Formula	Space group	System	Functional	Remark	Result	measured
InAlSb2	P3m1	-	DFT (PBEsol)	-	shear modulus (VRH average) 24.15 GPa; Hill-averaged Young's modulus 62.01 GPa; stiffness matrix element C11 83.09 GPa; stiffness matrix element C12 33.55 GPa; stiffness matrix element C13 24.86 GPa	-
Ti2TaAl3	Cmmm, No. 65	-	PET-OMAD-S (machine-learned potential)	-	average volume per atom 15.9 Å^3/atom	-
β-Sn	I41/amd, No. 141	+1% biaxial strain in the (110) plane	DFT (r2SCAN)	without LO-TO splitting	highest Γ-point phonon frequency 124 cm⁻¹	Sn (β-Sn, I41/amd): highest zone-centre phonon 126.6 cm⁻¹ (Γ5 mode, zero-pressure value of fit to pressure data, Raman spectroscopy)
LaScZn4	P6/mmm, No. 191	-	hybrid DFT (HSE06)	-	bulk modulus 68 GPa	-
Zr2PtAl3	Cmmm, No. 65	-	DFT (PBEsol)	-	calculated band gap 0.00 eV	-
ordered Zr2.5Ti0.5Sn	I4/mmm, No. 139	-	GAM	-	formation energy per atom -0.33 eV atom⁻¹	-
Sb2ScAlO6	R3m, No. 160	-	DFT (PBEsol)	-	mean electronic dielectric constant ε∞ 5.109; static refractive index n(0) averaged over directions 2.260; linear birefringence (e-ray index minus o-ray index) -0.113	-
rhombohedral KNbO3	R3m	+4.5% shear strain between [11-20] and [1-100]	DFT (PBEsol)	-	calculated minimum vertical band gap 2.779 eV	-
ordered Hg0.2Zn0.8Se0.2Te0.8	Cm, No. 8	-	hybrid DFT (HSE06)	-	frequency of the lowest Γ-point optical mode (negative values denote imaginary frequencies) 29.62 cm⁻¹	-
TaNb2W2V	Cmmm, No. 65	-	r²SCAN+SOC	-	average volume per atom 16.5 Å^3/atom	-
LiNbF6	C2/m, No. 12	-	TASK	doubtful	mh* (harmonic average over directions) 4.241 m_0	-
AgSbS3	Cmcm, No. 63	-	MACE-MPA-0 (machine-learned potential)	-	formation energy per atom -0.02 eV atom⁻¹	-
CdZn2Te3	Cm, No. 8	-	DSH	-	calculated band gap 2.37 eV	-
WMoRhPt	Pmmm, No. 47	-	DFT (PBEsol)	-	bulk modulus 315 GPa	-
Ta2CrMn2Co	C2/m, No. 12	-	WC	doubtful: it includes the strain energy of another functional's geometry	mixing enthalpy with respect to R-3m Ta2CrMn3 and R-3m Ta2CrCo3 -6.003 meV atom⁻¹	-
Cs2Cd2SSe2	C2/m, No. 12	+2% biaxial strain in the (100) plane	evGW@r²SCAN	-	calculated band gap 2.98 eV	-
BaZn2Al3	P6/mmm, No. 191	-	hybrid DFT (HSE06)	-	D(E) averaged from about 0.2 eV below to about 0.2 eV above EF 0.402 states/eV per atom	-
ordered Ta2.5Nb1.5Au	Amm2, No. 38	-	DFT (PBEsol)	-	D(E) averaged from about 0.4 eV below to about 0.4 eV above EF 0.941 states/eV per atom; shear modulus (VRH average) 51.22 GPa; Hill-averaged Young's modulus 141.5 GPa; maximum zone-centre phonon frequency ω_max of the modelled cell 209.4 cm⁻¹; mixing enthalpy with respect to Fmmm Ta4Au and Fmmm Nb4Au -4.878 meV atom⁻¹; Hill-averaged Poisson ratio 0.381	-
CuBS2	I-42d	-	DFT (r2SCAN)	-	stiffness matrix element C44 87.49 GPa; Hill-averaged Poisson ratio 0.263; polycrystalline P-wave velocity 7.253 km/s; vt (polycrystal) 4.112 km/s; Debye temperature derived from elastic moduli 564.1 K	-
SrPt2In2	I4/mmm, No. 139	-	HSEsol	-	calculated band gap 0.00 eV	-
MgAuZn2	I4/mmm, No. 139	-	optB86b-vdW	-	D(E) averaged from about 0.2 eV below to about 0.2 eV above EF 0.228 states/eV per atom; Fermi velocity averaged over the Fermi surface 10.21 10⁵ m/s	-
Ca3Zn3BiP2H3	R3	-	M11-L	-	mh* (harmonic average over directions) 0.517 m_0	-
Zr2Pd4ZnAl	P-3m1, No. 164	-	HSEsol	-	D(E) averaged from about 0.2 eV below to about 0.2 eV above EF 0.537 states/eV per atom	-
RbSc2Cl7	Cmmm, No. 65	-	PET-MAD-S 1.6 (machine-learned potential)	without LO-TO splitting	highest Γ-point phonon frequency 301 cm⁻¹	-